Relaxed structures from a DFT study of the gas-phase oxidative addition RhCp + PH3 → RhH(PH2)Cp

They can include metastable forms and fragments. Learned potentials proposed many of the starting structures.

A free molecule (5 C, 8 H, 1 P and 1 Rh atoms, singlet), relaxed in ωB97X-D3(BJ):
15
pbc="F F F"
Rh 0.364 -0.19 -0.566
C 0.691 0.267 1.552
H 1.574 -0.056 2.102
C -0.561 -0.448 1.466
H -0.771 -1.416 1.919
C -1.441 0.309 0.668
H -2.458 0.035 0.389
C -0.747 1.503 0.246
H -1.161 2.296 -0.375
C 0.548 1.493 0.843
H 1.313 2.259 0.727
H 1.531 0.259 -1.505
P 0.38 -1.686 -2.047
H -0.459 -2.808 -2.237
H 1.196 -1.819 -3.182

An intermediate (5 C, 8 H, 1 P and 1 Rh atoms, triplet), relaxed in ωB97X-D3(BJ):
15
pbc="F F F"
Rh 0.223 -0.751 -0.247
C -0.492 -0.305 1.841
H -0.672 -1.084 2.582
C 0.74 0.398 1.639
H 1.666 0.244 2.193
C 0.526 1.37 0.618
H 1.272 2.065 0.234
C -0.825 1.266 0.179
H -1.299 1.877 -0.588
C -1.457 0.237 0.941
H -2.496 -0.08 0.85
P 0.139 -1.531 -2.374
H 1.153 -2.398 -2.85
H 0.234 -0.606 -3.442
H 1.287 -0.702 -1.576
